dehydrated amorphous SiO2 with strained, exposed Si sites and 1.4 free OH/nm², Cl atom (in BCl2; bonded to B; one of 2 alike) of reacted BCl3 (split into BCl2 (on O) and Cl (on Si)), adsorption density 0.69 nm⁻² by HSE06 ΔSCF on r2SCAN+rVV10 geometries (remark: not checked against measurements; one small patch, and a learned potential made the glass; the surface is metastable, as it has a lower form; other products may be lower) => core-level Cl 2p3/2 binding-energy shift (relative to Cl bonded to B in gaseous BCl3) -0.83 eV
clean Mo(110), Cl atom (in ClSi; bonded to Si) of reacted SiCl4 (split into ClSi (on Mo) and 3 × Cl (on Mo)), adsorption density 0.89 nm⁻² by RPBE ΔSCF on r2SCAN+rVV10 geometries (remark: not checked against measurements; other products may be lower) => core-level Cl 2p3/2 binding-energy shift (relative to Cl bonded to Si in gaseous SiCl4, after adding the adsorbate-free surface's work function) -3.27 eV
pristine (0001) facet of α-phase Al2O3, Cl atom (in BCl2; bonded to B, and to Al of the surface; one of 2 alike) of reacted BCl3 (split into BCl2 (on Al and O) and Cl (on Al)), adsorption density 0.73 nm⁻² by HSE06 ΔSCF on r2SCAN+rVV10 geometries (remark: not checked against measurements; other products may be lower) => core-level Cl 2p3/2 binding-energy shift (relative to Cl bonded to B in gaseous BCl3) -2.00 eV
hydroxylated monoclinic HfO2(-111), with 2.3 terminal OH and 2.3 bridging OH per nm², Cl atom (bonded to Ta, and to Hf of the surface; Cl-Ta 2.48 Å, Cl-surface Hf 2.62 Å) of intact adsorbed TaCl5, coverage 0.76 per nm² by PBEsol ΔSCF on r2SCAN+rVV10 geometries (remark: not checked against measurements; a bond of the surface opens) => core-level Cl 2p3/2 binding-energy shift (relative to Cl bonded to Ta in gaseous TaCl5, 2.27 Å from its heavy neighbour) -2.01 eV